Calculated properties

When the (11-20) facet of NbNaO3 (space group R3c, rhombohedral) (thickness t = 5.4 Å) is calculated with DFT (LDA), the surface energy is 0.99 J/m².